## perovskite KZnF3 (Pm-3m), element: F
r2SCAN, harmonic results
root-mean-square displacement of F along one axis at 298 K by r2SCAN: 0.123 Å